Simulation summary

We ran SevenNet-0 (machine-learned potential) on ordered Ga0.8Al0.2As [Imm2, orthorhombic] and found that its formation enthalpy is -0.38 eV atom⁻¹.
When TlSe-type InKS2 is calculated with WC, the formation enthalpy is -1.02 eV atom⁻¹.